Calculated properties

Calculations on CaTe₂O₅ [No. 14] with r2SCAN+rVV10 yield a static dielectric constant κ of 12.6. When CaTe2O5 (phase not stated) is measured, the static permittivity is 19.3 (ceramic, at 10 GHz).
With r2SCAN+D4, we obtain for ZnHo₂BaO₅ [No. 62] a static dielectric constant κ of 18.3. As measured, it has a static permittivity of 17.2 (ceramic, at 9.8 GHz).
With revPBE+D3, we obtain for Sr2YNbO6 [P21/c] a static dielectric constant κ of 33.6. Experimentally, Sr2YNbO6 (P21/c) has a static permittivity of 32 (ceramic, microwave frequency).
Calculations on Sr3Ga3TaSi2O14 [P321] with HSEsol yield a static dielectric constant κ of 13.6. As measured, it has a static permittivity of 13.1 (Ca3Ga2Ge4O14 type, single crystal, in the basal plane).